DFT results

Mg3SeS2 [Cc, No. 9], mobile electrons | HSE06 with spin–orbit coupling | Seebeck coefficient at 300 K (doping 1e+18 per cm³) -314 μV/K | Seebeck coefficient at 300 K (doping 1e+19 per cm³) -136 μV/K | Seebeck coefficient at 300 K (doping 1e+20 per cm³) -37 μV/K
KMnO4 [Pnma] | DFT-r2SCAN | strongest infrared line 962 cm-1 | strongest infrared line's intensity 484 km/mol | total infrared intensity 1519 km/mol | highest polar longitudinal frequency 1033 cm-1
NaBaP [P-62m, No. 189], at 300 kelvin | r²SCAN+rVV10 | cubic forces at classical thermal displacements percent of harmonic 18 | four phonon percent of heat carrying phonons scattering 6 | tunnelling percent of conductivity 6
CsGaHP3O10 [C2, No. 5] | DFT-r2SCAN | refractive indices for light polarised (at θ = 58° from z and φ = 0° from x) 1.542 | refractive indices for light polarised (along b) 1.547 | refractive indices for light polarised (at θ = 32° from z and φ = 180° from x) 1.566